DFT-r2SCAN run on amorphous Ga-Zn-O with Ga:Zn = 1:2, O atom (bonded to 1 Ga and 2 Zn; to 1 Ga and 3 Zn without the defect; 2.87 Å from the defect) at an O vacancy holding two H (charge 0; as two H on metals; the missing O was bonded to 1 Ga and 3 Zn; nearest metals Zn at 2.0 Å, Ga at 2.2 Å, Zn at 2.3 Å, Zn at 2.3 Å and Ga at 3.3 Å) (remark: not checked against measurements; a learned potential made the glass; with the core hole its sign may differ) finished: initial-state oxygen 1s core-electron binding energy minus its mean value in the film without defects = -0.05 eV, initial-state O 1s core-level binding energy shift relative to the same atom in the defect-free structure = -0.05 eV
DFT-r2SCAN run on amorphous In-Zn oxide (In:Zn = 1:2), O atom (bonded to 4 Zn; 3.85 Å from the defect) at interstitial H (charge -1; as a hydroxyl; nearest metals Zn at 2.2 Å, Zn at 2.4 Å, Zn at 2.5 Å, Zn at 2.5 Å and Zn at 2.6 Å) (remark: not checked against measurements; a learned potential made the glass; it may ionize in a larger cell; metals trap two of the electrons, and in HSE06 such forms are almost never as stable as charge +1; includes a lasting rearrangement of the glass; without the cell's charged background, about 0.2 eV higher per unit of positive charge; with the core hole its sign may differ) finished: initial-state oxygen 1s core-electron binding energy minus its mean value in the film without defects = 0.35 eV, initial-state O 1s core-level binding energy shift relative to the same atom in the defect-free structure = 0.07 eV
DFT-r2SCAN run on amorphous In-Ga-Zn oxide (In:Ga:Zn = 1:4:1), O atom (bonded to 3 Ga; 3.62 Å from the defect) at interstitial H (charge +1; as a hydroxyl; nearest metals Ga at 2.3 Å, Ga at 2.4 Å, Ga at 2.7 Å, Ga at 3.0 Å and Ga at 3.0 Å) (remark: not checked against measurements; a learned potential made the glass; without the cell's charged background, about 0.2 eV higher per unit of positive charge; with the core hole its sign may differ) finished: initial-state oxygen 1s core-electron binding energy minus its mean value in the film without defects = 0.53 eV, initial-state O 1s core-level binding energy shift relative to the same atom in the defect-free structure = -0.11 eV
DFT-r2SCAN run on amorphous In-Ga oxide (In:Ga = 3:1), O atom (bonded to 4 In; 2.74 Å from the defect) at an O vacancy (charge +2; the missing O was bonded to 3 In; nearest metals In at 2.5 Å, In at 2.6 Å, In at 2.9 Å, Ga at 3.1 Å and In at 3.2 Å) (remark: not checked against measurements; a learned potential made the glass; includes a lasting rearrangement of the glass; without the cell's charged background, about 0.2 eV higher per unit of positive charge; with the core hole its sign may differ) finished: initial-state oxygen 1s core-electron binding energy minus its mean value in the film without defects = 0.94 eV, initial-state O 1s core-level binding energy shift relative to the same atom in the defect-free structure = 0.28 eV